DFT results

## La2ON (space group R-3m, rhombohedral)
DFT-PBEsol results
compression modulus: 137 GPa

## CaSn4Te5 (space group R-3m)
r²SCAN+rVV10 results
compression modulus: 46 GPa

## Pd3Zn10 (space group Cm)
DFT-r2SCAN results
compression modulus: 122 GPa

## Mg2ZnSeS2 (space group Cmc2_1, orthorhombic)
DFT-r2SCAN results
compression modulus: 61 GPa